Calculated properties

We ran RPBE//rev-vdW-DF2 on the dissociation of adsorbed HCOOH into adsorbed CHOH and O on N(CH3)2-precovered Mo(110) (2.7 N(CH3)2 per nm²) (surface cell area 1.12 nm²) (remark: the barrier may be too high, as the path starts above the reactants' lowest state; any barrier to entering the layer is left out) and found that its apparent activation barrier, referenced to the gas-phase reactant is -0.24 eV.